First-principles data

Task: estimate the r2SCAN result for a hafnium substitutional on titanium (site 2 of 2) in orthorhombic VTi₃C₃ (space group Cmcm) (substituted fraction x = 1/12).
Answer: substitutional energy 0.11 eV

Q: What does LDA give for an antimony substitutional on hafnium in CdI2-type HfTe₂ (substituted fraction x = 1/9) (remark: doubtful: it includes the strain energy of another functional's geometry)?
A: The substitutional energy is 2.59 eV.

Q: What does LDA give for a gallium substitutional on silicon in tetragonal InCuSiSe₄ (space group I4̄) (substituted fraction x = 1/5) (remark: doubtful: it includes the strain energy of another functional's geometry)?
A: The substitutional energy is 0.31 eV.

Task: estimate the r2SCAN+D3(BJ) result for a bromine substitutional on selenium (site 3 of 4) in trigonal MoW₃S₂Se₄Te₂ (space group P3m1) (substituted fraction x = 1/12).
Answer: substitutional energy 1.42 eV

Task: estimate the r2SCAN result for a lithium substitutional on copper (site 5 of 5) in monoclinic Al₃Cu₈Ni (space group C2) (substituted fraction x = 1/32).
Answer: substitutional energy 0.11 eV

Q: What does WC give for a nickel substitutional on palladium (next to 3 Ag, 6 Pd and 5 Sc) in rhombohedral AgPd₄Sc₃ (space group R3̄m) (substituted fraction x = 1/16) (remark: doubtful: it includes the strain energy of another functional's geometry)?
A: The substitutional energy is 0.89 eV.

Q: What does BLYP give for a bromine substitutional on selenium in monoclinic Zn₂Hg₂S₃Se (space group Cm) (substituted fraction x = 1/4) (remark: doubtful: it includes the strain energy of another functional's geometry)?
A: The substitutional energy is 0.39 eV.

Task: estimate the PBEsol result for a potassium substitutional on barium in cubic SnTiBa₂O₆ (space group Fm3̄m) (substituted fraction x = 1/8).
Answer: substitutional energy 4.43 eV

Q: What does r2SCAN give for a ruthenium substitutional on aluminum in cubic AlV₃ (space group Pm3̄n) (substituted fraction x = 1/8)?
A: The substitutional energy is -0.72 eV.

Task: estimate the r2SCAN result for a tellurium substitutional on antimony (site 5 of 6) in monoclinic AlGa₅Sb₆ (space group Pm) (substituted fraction x = 1/12) (remark: doubtful).
Answer: substitutional energy 0.37 eV

Task: estimate the HSE06 result for S substituting for F (4-fold site) in Rb2KMnF6 (space group I4/m) (1 in 18).
Answer: substitutional energy 4.78 eV

Q: What does r2SCAN give for an antimony substitutional on bismuth in monoclinic BiSc₄As₂ (space group P2₁/m) (substituted fraction x = 1/4)?
A: The substitutional energy is -0.54 eV.